Simulation summary

Formula, Symmetry, Case, Functional, Remark, ω_max(Γ) [cm^-1]
rhombohedral InGeTe2, "R-3m, no. 166", -1% [1-100] uniaxial strain, PBEsol, without LO-TO splitting, 148
tetragonal PtRh2Co, "I-4m2, no. 119", -, SevenNet-0 (machine-learned potential), without LO-TO splitting, 195
Li2TlPO4, I-42m, -, r2SCAN, without LO-TO splitting, 983
tetragonal Zn2CdMgSe4, "P-42m, no. 111", -, SevenNet-0 (machine-learned potential), without LO-TO splitting, 263